First-principles data

clean (110) facet of Mo, reaction [C6H17N2Si]* + Ru(EtCp)2 → EtCp* + [C6H17N2Si]Ru(EtCp)* (Ru(EtCp)2 = bis(ethylcyclopentadienyl)ruthenium) at a full inhibitor layer of bis(dimethylamino)dimethylsilane (bound by SiMe2(NMe2)2 → SiC6H17N2* + ½ H2; 2.0 per nm²), 1.54 nm² cell, gas at 10 Pa
functional: transition-state theory on r²SCAN+rVV10
remark: not checked against measurements; from a constrained structure, not a true saddle; the final products' energy is unknown; with estimated vibrations
lg(r_net / s⁻¹) per site, competing pathways excluded, T = 150 °C: -53.3
lg(r_net / s⁻¹) per site, competing pathways excluded, T = 250 °C: -43.5
lg(r_net / s⁻¹) per site, competing pathways excluded, T = 350 °C: -36.7

amorphous Al₂O₃ film surface with an areal OH density of 7.2/nm², reaction [C5H7O2]* + Ru(EtCp)2 → EtCp* + [C5H7O2]Ru(EtCp)* (Ru(EtCp)2 = bis(ethylcyclopentadienyl)ruthenium) at a full inhibitor layer of acetylacetone (enol) (bound by Hacac + OH* → C5H7O2* + H2O; 3.6 per nm²), 1.11 nm² cell, gas at 10 Pa
functional: transition-state theory on rev-vdW-DF2//r²SCAN+rVV10
remark: not checked against measurements; a surface atom is drawn up, over an unknown barrier; crowded by its periodic images; from a constrained structure, not a true saddle; one patch of a glass that a learned potential made; the final products' energy is unknown; the slab has a lower form; with estimated vibrations
lg(r_net / s⁻¹) per site, competing pathways excluded, T = 150 °C: -44.2
lg(r_net / s⁻¹) per site, competing pathways excluded, T = 250 °C: -36.2
lg(r_net / s⁻¹) per site, competing pathways excluded, T = 350 °C: -30.8

clean (0001) facet of Ru, reaction Hf(OtBu)4 → Hf(OtBu)3* + OtBu* (Hf(OtBu)4 = tetrakis(tert-butoxo)hafnium) at a full inhibitor layer of (dimethylamino)trimethylsilane (bound by SiMe3(NMe2) → SiC5H14N* + ½ H2; 1.9 per nm²), 1.57 nm² cell, gas at 10 Pa
functional: transition-state theory on rev-vdW-DF2//r²SCAN+rVV10
remark: not checked against measurements; from a constrained structure, not a true saddle; the final products' energy is unknown; the inhibitors move aside, over an unknown barrier; with estimated vibrations
lg(r_net / s⁻¹) per site, competing pathways excluded, T = 150 °C: -37.2
lg(r_net / s⁻¹) per site, competing pathways excluded, T = 250 °C: -31.1
lg(r_net / s⁻¹) per site, competing pathways excluded, T = 350 °C: -26.9

amorphous HfO₂ film surface with an areal OH density of 6.7/nm², reaction HfCl4 → HfCl3* + Cl* at a full inhibitor layer of iodoethane (bound by EtI → C2H5* + I*; 1.7 per nm²), 1.19 nm² cell, gas at 10 Pa
functional: transition-state theory on HSE06-D3(BJ)//r²SCAN+rVV10
remark: not checked against measurements; one patch of a glass that a learned potential made; the product can fall back, so it assumes a further step that takes 1 s; with estimated vibrations
lg(r_net / s⁻¹) per site, competing pathways excluded, T = 150 °C: -6.8
lg(r_net / s⁻¹) per site, competing pathways excluded, T = 250 °C: -5.4
lg(r_net / s⁻¹) per site, competing pathways excluded, T = 350 °C: -4.4

amorphous SiO2 with 4.1 OH per nm², reaction O-H* + Ta(NMe2)5 → O-Ta(NMe2)4* + HNMe2 (Ta(NMe2)5 = pentakis(dimethylamido)tantalum) at a full inhibitor layer of bis(dimethylamino)dimethylsilane (bound by SiMe2(NMe2)2 + H* → SiC4H12N* + C2H7N; 2.1 per nm²), less one molecule per cell,, 1.45 nm² cell, gas at 10 Pa
functional: transition-state theory on optB88-vdW//r²SCAN+rVV10
remark: not checked against measurements; one patch of a glass that a learned potential made; the reference layer relaxed to a lower form; the slab has a lower form; with estimated vibrations
lg(r_net / s⁻¹) per site, competing pathways excluded, T = 150 °C: 4.1
lg(r_net / s⁻¹) per site, competing pathways excluded, T = 250 °C: 4.1
lg(r_net / s⁻¹) per site, competing pathways excluded, T = 350 °C: 3.9

clean (111) facet of Cu, reaction [C8H17S]* + Hf(NMe2)4 → NMe2* + [C8H17S]Hf(NMe2)3 (Hf(NMe2)4 = tetrakis(dimethylamido)hafnium) at a full inhibitor layer of 1-octanethiol (bound by OctSH → C8H17S* + ½ H2; 6.1 per nm²), 1.48 nm² cell, gas at 10 Pa
functional: transition-state theory on optB88-vdW//r²SCAN+rVV10
remark: not checked against measurements; a surface atom is drawn up, over an unknown barrier; an inhibitor lifts off the surface, over an unknown barrier; from a constrained structure, not a true saddle; the final products' energy is unknown; with estimated vibrations
lg(r_net / s⁻¹) per site, competing pathways excluded, T = 150 °C: -43.7
lg(r_net / s⁻¹) per site, competing pathways excluded, T = 250 °C: -36.4
lg(r_net / s⁻¹) per site, competing pathways excluded, T = 350 °C: -31.4

TiN (100), bare, reaction Mo(PhEt)2 → Mo(PhEt)* + PhEt* (Mo(PhEt)2 = bis(ethylbenzene)molybdenum) at a full inhibitor layer of ethanol (bound by EtOH → C2H5O* + ½ H2; 6.7 per nm²), 1.78 nm² cell, gas at 10 Pa
functional: transition-state theory on r²SCAN+rVV10
remark: not checked against measurements; a structure isn't fully relaxed; a surface atom is drawn up, over an unknown barrier; from a constrained structure, not a true saddle; its electronic state is in doubt; the final products' energy is unknown; with estimated vibrations
lg(r_net / s⁻¹) per site, competing pathways excluded, T = 150 °C: -91.4
lg(r_net / s⁻¹) per site, competing pathways excluded, T = 250 °C: -74.3
lg(r_net / s⁻¹) per site, competing pathways excluded, T = 350 °C: -62.6

amorphous Ta2O5 with 4.7 OH per nm², reaction [C4H9S]* + Hf(NMe2)4 → NMe2* + [C4H9S]Hf(NMe2)3 (Hf(NMe2)4 = tetrakis(dimethylamido)hafnium) at a full inhibitor layer of butanethiol (bound by BuSH + OH* → C4H9S* + H2O; 3.1 per nm²), less one molecule per cell,, 1.27 nm² cell, gas at 10 Pa
functional: transition-state theory on rev-vdW-DF2//r²SCAN+rVV10
remark: not checked against measurements; no saddle was found; one patch of a glass that a learned potential made; the products lie above the transition state; the slab has a lower form; with estimated vibrations
lg(r_net / s⁻¹) per site, competing pathways excluded, T = 150 °C: 3.9
lg(r_net / s⁻¹) per site, competing pathways excluded, T = 250 °C: 2.2
lg(r_net / s⁻¹) per site, competing pathways excluded, T = 350 °C: 0.9